Simulation summary

- tungsten dioxide (WO2) (#160): RPA@r²SCAN ΔHf -1.95 eV atom⁻¹; vs expt.: WO2 (P21/c): formation enthalpy = -590 kJ/mol (298 K)